Simulation summary

compound, space group, lab value, theory, result
tetragonal FeF₃ (iron fluoride), No. 136, "FeF3 (R-3c): saturation magnetisation = 0.004 T (300 K, weak ferromagnetic moment); FeF3 (pyrochlore, Fd-3m): ordered moment = 3.32 μB (for Fe, neutron diffraction)", r²SCAN+U, "largest atom-resolved magnetic moment 4.07 μ_B; magnetic polarization J 0.00 T; lowest energy among non-FM spin configurations, referenced to FM -92 meV per magnetic atom"
orthorhombic YScS₃ (yttrium scandium sulfide), No. 62, -, r²SCAN+rVV10, average voltage vs. Li down to 0.05 V 0.51 V; Li storage capacity down to 0.05 V 466 mAh/g; volume change on Li uptake down to 0.05 V 50 %
rhombohedral Pd₂PtAg intermetallic, No. 166, -, DFT-r2SCAN, total magnetic moment per atom 0.0 μ_B/atom
BeMoO4, F-43m, -, DFT-r2SCAN, theoretical smallest direct gap 4.65 eV
monoclinic U₂Mo₃Si₄ (uranium molybdenum silicide), No. 14, -, DFT-r2SCAN, "largest atom-resolved magnetic moment 1.97 μ_B; magnetic polarization J 0.32 T; unsigned degree of spin polarisation at EF 32 %; lowest energy among non-FM spin configurations, referenced to FM 16 meV per magnetic atom"
CaV4O5, I4/m, -, DFT-r2SCAN, spin polarisation of the current along its most favourable direction 0.0 %; maximum altermagnetic spin splitting 0.00 eV; average AM spin splitting 0.000 eV; E(lowest non-altermagnetic order) − E(lowest altermagnetic order) -28.8 meV per magnetic atom
orthorhombic Na₅MnO₄ (sodium manganese oxide), No. 31, -, DFT-r2SCAN, theoretical E_gap 1.6 eV
Mn8FeH, I4/mmm, -, DFT-r2SCAN, "largest atom-resolved magnetic moment 3.68 μ_B; magnetic polarization J 0.00 T; unsigned degree of spin polarisation at EF 0.0 %; lowest energy among non-FM spin configurations, referenced to FM -173 meV per magnetic atom"